Calculated properties

r²SCAN run on magnesium aluminum oxide spinel, Nb_Al finished: minimum Nb–O interatomic distance in charge state +1 = 2.03 Å, magnitude of the Nb displacement from its lattice site for defect charge +1 = 0.00 Å, minimum Nb–O interatomic distance in charge state 0 = 2.10 Å, magnitude of the Nb displacement from its lattice site for defect charge 0 = 0.00 Å, minimum Nb–O interatomic distance in charge state -1 = 2.20 Å, magnitude of the Nb displacement from its lattice site for defect charge -1 = 0.01 Å
r2SCAN+rVV10 run on H-covered AlN(000-1), neutral In atom on Al's site, H on three top atoms in four, 1.00 nm² cell finished: mean In–host bond length d_avg at a site in the second atomic layer = 2.10 Å, average In–host bond length in the fourth layer = 2.11 Å, mean In-host bond distance (In in the 6th atomic layer) = 2.10 Å
TASK run on interstitial In near the interface of amorphous Al2O3 on amorphous InGa3Zn2O8, 4.9 Å into the amorphous Al2O3 from interface 2, bonded to 5 O at charge +3, bonded to 2 O at charge +1 (remark: one site in one model; includes a wider rearrangement of the stack; the defect moves or rebonds away from this site; the same calculation in HSE06 missed its lab check) finished: U_eff (q = +2) = 0.20 eV
rev-vdW-DF2 run on the transition state for diffusion of H into the Mo(100) surface, the most weakly bound atom of an adsorbed layer of 10.1 H atoms/nm² (8 per cell), with the others left on the surface, between its most stable site up to 2.15 Å deep and that 2.15 to 4.3 Å deep finished: greatest distance moved by a host atom under the combined influence of the cell's H atoms = 0.39 Å, host-lattice strain energy per cell due to all H atoms = 0.75 eV
optB88-vdW//rev-vdW-DF2 run on reaction HfCp2(NH)Cl* → HfCp2Cl* + NH* on Hf/N-terminated HfN(100) (remark: this method puts whole depositions too far uphill) finished: reaction energy with each species adsorbed separately = 1.00 eV
r2SCAN+rVV10 run on wz-AlN:Mg,Zr with 16.7% Mg and 16.7% Zr as percentages of all cation sites, (0001) film, biaxial strain ε = +2%, one Al32Mg8Zr8N48 quasirandom cell, lowest-lying unconstrained +P to −P path found, 48 f.u. finished: volume per cation site at the transition state = 23.24 Å^3, ratio of lattice constants c/a at the transition state = 1.483, calculated band gap (at the transition state) = 2.29 eV
DD-r2SCAN run on wurtzite aluminium nitride, S_N–S_N, ground-state structure at each charge state q (remark: the pair may not be bound; not checked against measurements) finished: relaxation volume of the defect with charge +1, electron chemical potential at the VBM = 26.5 Å^3, defect relaxation volume in charge state +1 at E_F = E_CBM = 33.5 Å^3, formation energy shift per percent of tensile biaxial (001) strain, q = +1, at E_F = E_V = -400 meV/%, strain derivative of the defect formation energy for uniaxial stress along [100] (tensile strain positive), charge state +1, E_F at the VBM, minimum over defect orientations = -144 meV/%, maximum strain derivative of the defect formation energy over orientations, uniaxial tension along [100], charge state +1, Fermi level at the VBM = -139 meV/%
HSE06//r2SCAN+rVV10 run on initially bare ZrO2(-111) (monoclinic phase) + 10.5 HBr/nm² adsorbed, reaction HBr(g) → HBr(surface, split or whole), simulation cell with a 1.33 nm² cross-section parallel to the surface (remark: not checked against measurements; a rebuilt layer, which a real surface needn't reach) finished: mean reaction energy between zero coverage and this coverage = -0.69 eV, mean energy change of the reaction on going from 6.8 nm⁻² to this coverage = 0.11 eV